Simulation summary

cubic ScCuSn intermetallic [F-43m] by SCAN => D(E) averaged from about 0.2 eV below to about 0.2 eV above EF 0.148 states/eV per atom
gamma-TiAl, biaxially strained by +1.5% in the (001) plane by optB88-vdW => D(E) averaged from about 0.2 eV below to about 0.2 eV above EF 0.913 states/eV per atom, average vF 3.622 10⁵ m/s, ħω_p (directional average) 4.731 eV, Drude plasma frequency for light polarized in the basal plane 4.937 eV, Drude plasma frequency for light polarized along c 4.289 eV, direction-averaged resistivity scaling figure of merit (ρ0λ) 9.022 10⁻¹⁶ Ω m²
rhombohedral hafnium zirconium carbide HfZrC2 [R-3m] by r²SCAN => D(E) averaged from about 0.2 eV below to about 0.2 eV above EF 0.127 states/eV per atom, ħω_p (directional average) 3.448 eV, Drude plasma frequency for light polarized in the basal plane 3.427 eV, Drude plasma frequency for light polarized along c 3.489 eV, direction-averaged resistivity scaling figure of merit (ρ0λ) 29.61 10⁻¹⁶ Ω m², ρλ perpendicular to the c-axis 29.95 10⁻¹⁶ Ω m²
AlB2-type ScB2 [P6/mmm], +4.5% shear strain between [11-20] and [0001] by GGA-PBEsol => D(E) averaged from about 0.2 eV below to about 0.2 eV above EF 0.308 states/eV per atom, average vF 6.046 10⁵ m/s, ħω_p (directional average) 5.659 eV, direction-averaged resistivity scaling figure of merit (ρ0λ) 9.681 10⁻¹⁶ Ω m², strain energy Es 12.05 meV per atom, shear stress component 8.796 GPa
LiGa2 [Fm-3m] by r²SCAN => D(E) averaged from about 0.2 eV below to about 0.2 eV above EF 0.344 states/eV per atom, average vF 12.67 10⁵ m/s, Voigt–Reuss–Hill shear modulus 6.81 GPa, Hill-averaged Young's modulus 19.38 GPa, elastic modulus C11 48.80 GPa, elastic modulus C12 37.85 GPa
NiAs-type TiAs by LDA => D(E) averaged from about 0.2 eV below to about 0.2 eV above EF 0.786 states/eV per atom, average vF 3.040 10⁵ m/s
orthorhombic strontium silicide SrSi [Cmcm] by GGA-PBEsol => D(E) averaged from about 0.2 eV below to about 0.2 eV above EF 0.388 states/eV per atom, ħω_p (directional average) 2.567 eV, direction-averaged resistivity scaling figure of merit (ρ0λ) 33.73 10⁻¹⁶ Ω m²
tetragonal calcium rhodium germanide CaRh2Ge2 [I4/mmm] by LDA => D(E) averaged from about 0.2 eV below to about 0.2 eV above EF 0.312 states/eV per atom